Simulation summary

Task: estimate the DFT (r2SCAN) result for monoclinic Ir<sub>5</sub>PdZr<sub>6</sub> (space group P2/m).
Answer: bare plasma frequency ω<sub>pl</sub> 4.84 eV, Fermi-surface rms average of v<sub>F</sub> 4.98 ×10⁵ m/s, ρλ 11.3 ×10⁻¹⁶ Ω m², smallest principal plasma frequency 4.38 eV, highest plasma frequency ω<sub>p</sub> in any direction 5.41 eV and product of resistivity and electron mean free path along the most favourable axis 8.79 ×10⁻¹⁶ Ω m²

Task: estimate the r2SCAN+rVV10 result for triclinic C<sub>23</sub>H<sub>40</sub>N<sub>2</sub>O<sub>5</sub> (space group P1).
Answer: volume per atom 8.5 Å³ per atom